DFT results

Crystal & Symmetry & Case & Functional & Remark & Result \\
\hline
HfTiZr2O2 & Pm & - & PBEsol & - & density of electronic states g(E) within roughly 0.4 eV on either side of the Fermi level 0.407 states/eV per atom; G_Hill 94.77 GPa; isotropic Young's modulus in the Voigt–Reuss–Hill (VRH) scheme 241.8 GPa; formation energy referenced to the P3m1 phases of HfZrO and TiZrO 7.934 meV atom⁻¹; Poisson's ratio (Voigt–Reuss–Hill average) 0.276; polycrystalline longitudinal sound velocity 6.056 km s⁻¹ \\
LaCu2Zn2 & I4/mmm & point defect Pt_Cu, 1/10 substitution & HSE06 & - & density of electronic states g(E) within roughly 0.4 eV on either side of the Fermi level 0.504 states/eV per atom \\
Sc4IrZn3 & P4/mmm & point defect Sc_Zn^{0} (site 1 of 3), 32 atoms per supercell & HSE12 & - & density of electronic states g(E) within roughly 0.4 eV on either side of the Fermi level 0.458 states/eV per atom \\
MgTaRuCo & F-43m & neutral Co-on-Mg antisite, 32-atom cell & rVV10 & - & density of electronic states g(E) within roughly 0.4 eV on either side of the Fermi level 0.423 states/eV per atom; spin polarization near the Fermi level -12.99 %; net magnetic moment of the simulation cell (spin only) 2.982 μ_B; max. atomic spin moment m_s 1.724 μ_B \\
MgSc3S & Pm-3m & Fe substituting for Mg, 1 in 8 & optB88-vdW & doubtful & density of electronic states g(E) within roughly 0.4 eV on either side of the Fermi level 0.908 states/eV per atom \\
Ba8Bi5Se & I-4 & point defect He_i^{0}, 28 atoms per supercell & TPSS & - & density of electronic states g(E) within roughly 0.4 eV on either side of the Fermi level 0.648 states/eV per atom \\
Hf3W3C4Si2 & P3m1 & - & r²SCAN & - & density of electronic states g(E) within roughly 0.4 eV on either side of the Fermi level 0.400 states/eV per atom \\
Co3AgCu2 & Pm & - & PBEsol & - & density of electronic states g(E) within roughly 0.4 eV on either side of the Fermi level 0.912 states/eV per atom; spin polarization near the Fermi level -65.62 %; G_Hill 71.38 GPa; isotropic Young's modulus in the Voigt–Reuss–Hill (VRH) scheme 188.8 GPa; max. atomic spin moment m_s 1.677 μ_B; Poisson's ratio (Voigt–Reuss–Hill average) 0.323 \\
La2Ni3PtGe4 & C222 & point defect As_Ge (site 1 of 3), 1/12 substitution & r2SCAN+SOC & - & density of electronic states g(E) within roughly 0.4 eV on either side of the Fermi level 0.578 states/eV per atom \\
Ca4Mg3 & R-3 & neutral Ca vacancy (next to 2 Ca and 6 Mg), 28-atom cell & AM05 & - & density of electronic states g(E) within roughly 0.4 eV on either side of the Fermi level 0.925 states/eV per atom \\
mitrofanovite Pt3Te4 & - & point defect Sc_Pt (next to 3 Pt and 3 Te), 1/12 substitution & r²SCAN & - & density of electronic states g(E) within roughly 0.4 eV on either side of the Fermi level 0.379 states/eV per atom \\
NbFe2 & Fd-3m & point defect Nb_Fe^{0}, 24 atoms per supercell & HSE06 & - & density of electronic states g(E) within roughly 0.4 eV on either side of the Fermi level 0.573 states/eV per atom; spin polarization near the Fermi level 50.37 %; net magnetic moment of the simulation cell (spin only) 37.79 μ_B; max. atomic spin moment m_s 3.017 μ_B \\
Mo5Cr4 & I4/mmm & - & HISS & - & density of electronic states g(E) within roughly 0.4 eV on either side of the Fermi level 0.407 states/eV per atom \\
NbSi7C8 & P-4m2 & - & PBEsol & - & density of electronic states g(E) within roughly 0.4 eV on either side of the Fermi level 0.259 states/eV per atom \\
Mg2NbRh4In & P4/mmm & point defect Pt_Rh, 1/16 substitution & HISS & - & density of electronic states g(E) within roughly 0.4 eV on either side of the Fermi level 0.241 states/eV per atom \\
Zr5S2 & P-1 & point defect H_i^{0}, 28 atoms per supercell & GFN1-xTB (tight binding) & - & density of electronic states g(E) within roughly 0.4 eV on either side of the Fermi level 2.860 states/eV per atom \\
Ta4Ir & I4/m & - & r²SCAN & - & density of electronic states g(E) within roughly 0.4 eV on either side of the Fermi level 0.614 states/eV per atom \\
TaNbMo5P7 & P3m1 & point defect H_i^{0}, 42 atoms per supercell & r2SCAN-L & - & density of electronic states g(E) within roughly 0.4 eV on either side of the Fermi level 0.433 states/eV per atom \\
VMoRu & P4/nmm & Fe substituting for V, 1 in 8 & r²SCAN & - & density of electronic states g(E) within roughly 0.4 eV on either side of the Fermi level 0.720 states/eV per atom; spin polarization near the Fermi level 6.33 %; net magnetic moment of the simulation cell (spin only) 3.745 μ_B; max. atomic spin moment m_s 3.024 μ_B \\
MgMn2Pd5 & C2/m & point defect Zn_Pd (next to 2 Mg, 4 Mn and 6 Pd), 1/20 substitution & r²SCAN & - & density of electronic states g(E) within roughly 0.4 eV on either side of the Fermi level 0.359 states/eV per atom; spin polarization near the Fermi level 0.93 %; net magnetic moment of the simulation cell (spin only) 0.206 μ_B; max. atomic spin moment m_s 4.206 μ_B \\
Sc2SbBi & Pbcm & point defect Se_Bi, 1/8 substitution & PBEsol & - & density of electronic states g(E) within roughly 0.4 eV on either side of the Fermi level 0.338 states/eV per atom \\
LaRh6Sn4 & P-6m2 & - & r²SCAN & - & density of electronic states g(E) within roughly 0.4 eV on either side of the Fermi level 0.459 states/eV per atom \\
SnSi3CGe3 & Amm2 & point defect Bi_Si (4-fold site), 1/12 substitution & AM05 & - & density of electronic states g(E) within roughly 0.4 eV on either side of the Fermi level 0.283 states/eV per atom \\
Ba2In2Bi2P & C2/m & - & BEEF-vdW & - & density of electronic states g(E) within roughly 0.4 eV on either side of the Fermi level 0.321 states/eV per atom \\
Ta3Ru & Pm-3n & - & HISS & - & density of electronic states g(E) within roughly 0.4 eV on either side of the Fermi level 0.444 states/eV per atom \\
Ba2ZrFeO6 & Fm-3m & point defect La_Ba, 1/6 substitution & r²SCAN & - & density of electronic states g(E) within roughly 0.4 eV on either side of the Fermi level 0.162 states/eV per atom; spin polarization near the Fermi level 91.32 %; net magnetic moment of the simulation cell (spin only) 13 μ_B; max. atomic spin moment m_s 3.664 μ_B \\
V4GaSiN2 & P-6m2 & - & r2SCAN-L & - & density of electronic states g(E) within roughly 0.4 eV on either side of the Fermi level 0.777 states/eV per atom \\
ZrNi2Si2 & I4/mmm & point defect Li_Si, 1/10 substitution & HSE06 & - & density of electronic states g(E) within roughly 0.4 eV on either side of the Fermi level 0.436 states/eV per atom \\
Ag2Cu2O3 & Fddd & - & r²SCAN & - & density of electronic states g(E) within roughly 0.4 eV on either side of the Fermi level 0.120 states/eV per atom; spin polarization near the Fermi level 7.84 %; max. atomic spin moment m_s 0.643 μ_B \\
HfZr5P6 & C2/m & point defect Ta_Zr (site 3 of 3), 1/15 substitution & vdW-DF2 & - & density of electronic states g(E) within roughly 0.4 eV on either side of the Fermi level 0.530 states/eV per atom \\
Ag2CuAlSe4 & I-4 & point defect Co_Cu, 1/4 substitution & r²SCAN & - & density of electronic states g(E) within roughly 0.4 eV on either side of the Fermi level 0.587 states/eV per atom; spin polarization near the Fermi level 5.07 %; max. atomic spin moment m_s 2.313 μ_B \\
Mg3ScZn8 & P3m1 & - & PBEsol & - & density of electronic states g(E) within roughly 0.4 eV on either side of the Fermi level 0.357 states/eV per atom \\